DFT results

O vacancy with added F near the interface of Al2O3 on As-terminated In0.5Ga0.5As(001), 1.0 Å into the amorphous Al2O3 from interface 1, the upper As-terminated (001) face of In0.5Ga0.5As against Al2O3 by r²SCAN (remark: one site in one model; shallow levels aren't counted) -> defect charge q stable over the whole In0.5Ga0.5As bandgap 1 e